{"formula": "LaSb3O9", "sg": "Cmcm", "xc": "r2SCAN meta-GGA", "Pugh's ratio B/G": 2.43, "longitudinal sound velocity v_L [km/s]": 6.10, "shear sound velocity [km/s]": 3.15, "average sound velocity [km/s]": 3.52, "Debye temperature (Θ_D) [K]": 443, "minimum phonon thermal conductivity [W/mK]": 1.2}
{"formula": "RuRhZnSn", "sg": "F-43m", "xc": "r2SCAN meta-GGA", "elastic shear modulus [GPa]": 93.8, "E-modulus [GPa]": 243, "Poisson's coefficient ν": 0.30, "mass density [g cm⁻³]": 10.8, "bulk modulus [GPa]": 200, "universal anisotropy index A^U": 0.10}
{"formula": "SrAg3Au", "sg": "Cmcm", "xc": "r2SCAN meta-GGA", "D(E_F) with spin-orbit interaction [per eV per atom]": 0.39}
{"formula": "CrOSe", "sg": "C2/m", "xc": "r2SCAN meta-GGA", "formation energy relative to the convex hull [meV atom⁻¹]": 190, "atomisation energy per atom [eV/atom]": 4.35, "mass density [g cm⁻³]": 5.23}